DFT results

| compound | symmetry | method | remark | mixing enthalpy with respect to Cm PbCdSnTe3 and Cm PbCdSnSe3 [meV/atom] |
|---|---|---|---|---|
| Pb2Cd2Sn2TeSe5 | Cm, No. 8 | DFT (PBE) | doubtful: it includes the strain energy of another functional's geometry | 2.713 |